MgSiF6 [R-3] | HSE03 (remark: doubtful) | hole effective mass m<sub>h</sub>* harmonically averaged over directions: 3.983 m_0
Hf<sub>2</sub>Sn<sub>3</sub>S<sub>4</sub>Se<sub>6</sub> [P3m1] | BEEF-vdW | hole effective mass m<sub>h</sub>* harmonically averaged over directions: 0.291 m_0
NbRhGe [F-43m] | LDA | hole effective mass m<sub>h</sub>* harmonically averaged over directions: 0.389 m_0 | G<sub>VRH</sub>: 76.93 GPa | Young's modulus (Voigt–Reuss–Hill average): 204.8 GPa | elastic tensor component C<sub>11</sub>: 277.0 GPa | elastic tensor component C<sub>12</sub>: 164.8 GPa
SnSi<sub>4</sub>C<sub>5</sub> [Imm2] | LDA | hole effective mass m<sub>h</sub>* harmonically averaged over directions: 0.588 m_0
LaAuS<sub>3</sub> [P2<sub>1</sub>/m] | optB88-vdW | hole effective mass m<sub>h</sub>* harmonically averaged over directions: 1.136 m_0
Mg4HgO5 [C2/m] | SG4 | hole effective mass m<sub>h</sub>* harmonically averaged over directions: 2.363 m_0
BiSbS<sub>2</sub>Br<sub>2</sub> [P-1] | r2SCAN+D3(BJ) (remark: doubtful) | hole effective mass m<sub>h</sub>* harmonically averaged over directions: 1.101 m_0
Cs<sub>2</sub>RbKCl<sub>3</sub>F [Pm] | r²SCAN (remark: doubtful) | hole effective mass m<sub>h</sub>* harmonically averaged over directions: 3.528 m_0
NaLaAuAs [F-43m] | MGGAC | hole effective mass m<sub>h</sub>* harmonically averaged over directions: 0.451 m_0
Rb<sub>6</sub>Au<sub>2</sub>IBr<sub>3</sub> [C2] | LDA | hole effective mass m<sub>h</sub>* harmonically averaged over directions: 2.124 m_0
Na<sub>3</sub>H<sub>2</sub>F [Immm] | AK13 (remark: doubtful) | hole effective mass m<sub>h</sub>* harmonically averaged over directions: 3.807 m_0
KBeSb [P-6m2] | vdW-DF2 | hole effective mass m<sub>h</sub>* harmonically averaged over directions: 0.320 m_0 | G<sub>VRH</sub>: 21.31 GPa | Young's modulus (Voigt–Reuss–Hill average): 51.57 GPa | elastic tensor component C<sub>11</sub>: 89.16 GPa | elastic tensor component C<sub>12</sub>: 20.32 GPa
SrLi<sub>2</sub>SiSSe<sub>3</sub> [Cm] | r²SCAN | hole effective mass m<sub>h</sub>* harmonically averaged over directions: 0.690 m_0
CsKScBiSe<sub>4</sub> [P2/m] | r2SCAN+D3(BJ) | hole effective mass m<sub>h</sub>* harmonically averaged over directions: 0.766 m_0
Ca<sub>2</sub>ZnNAs [P2<sub>1</sub>/m] | PBEsol+D3(BJ) | hole effective mass m<sub>h</sub>* harmonically averaged over directions: 0.193 m_0
Cs<sub>3</sub>SeO<sub>4</sub>F [P-43m] | mBJ (remark: doubtful) | hole effective mass m<sub>h</sub>* harmonically averaged over directions: 3.982 m_0
Ba<sub>3</sub>SrBi<sub>2</sub>O [Immm] | r2SCAN+rVV10 | hole effective mass m<sub>h</sub>* harmonically averaged over directions: 0.223 m_0
Li<sub>2</sub>AgBiS<sub>4</sub> [I-42m] | r²SCAN | hole effective mass m<sub>h</sub>* harmonically averaged over directions: 0.668 m_0
RaCd<sub>2</sub>P<sub>2</sub> [P-3m1] | WC | hole effective mass m<sub>h</sub>* harmonically averaged over directions: 0.108 m_0
CdZnHg<sub>2</sub>SeTe<sub>3</sub> [Cm] | HISS | hole effective mass m<sub>h</sub>* harmonically averaged over directions: 0.195 m_0 | excess enthalpy over a mechanical mixture of R3m CdHg<sub>3</sub>SeTe<sub>3</sub> and R3m CdZn<sub>3</sub>SeTe<sub>3</sub>: 2.245 meV atom⁻¹
I<sub>4</sub>BrF<sub>3</sub> [Imm2] | HSE06+D3(BJ) | hole effective mass m<sub>h</sub>* harmonically averaged over directions: 1.189 m_0 | G<sub>VRH</sub>: 4.56 GPa | Young's modulus (Voigt–Reuss–Hill average): 11.78 GPa | largest normal-mode wavenumber at the simulation cell's Brillouin-zone center: 461.2 cm^-1 | excess enthalpy over a mechanical mixture of Cmcm IBr and Cmcm IF: -10.49 meV atom⁻¹ | Poisson's ratio (Voigt–Reuss–Hill average): 0.291
CsIrSe<sub>2</sub> [R3m] | MGGAC | hole effective mass m<sub>h</sub>* harmonically averaged over directions: 1.018 m_0
Ac<sub>2</sub>NTeI [C2/m] | mBEEF (remark: doubtful) | hole effective mass m<sub>h</sub>* harmonically averaged over directions: 0.984 m_0
Y<sub>3</sub>BiO<sub>4</sub>Se<sub>2</sub> [Amm2] | revTPSS | hole effective mass m<sub>h</sub>* harmonically averaged over directions: 0.647 m_0